According to LDA (VWN), SrCaNi2Ag2Si4 in C222 (remark: doubtful: it includes the strain energy of another functional's geometry) has an alloy formation enthalpy from the I-4m2 parent compounds CaNiAgSi$_{2}$ and SrNiAgSi$_{2}$ of 4.063 meV atom⁻¹.